Mn2NiPdAl4 (Pmmm) (1/1 SL) was studied in BEEF-vdW, where its net magnetic moment equals 0.53 μB/atom.
KRbTiCl5 (Pmm2) (2/2 SL) was studied in PBEsol, where its net magnetic moment equals 0.12 μB/atom.
Within PBEsol, Co3Pt (I4/mmm) is found to have a net magnetic moment of 1.36 μB/atom.
Within TM, CrFeIr2 (P2/m) (2/2 SL) (remark: doubtful) is found to have a net magnetic moment of 0.32 μB/atom.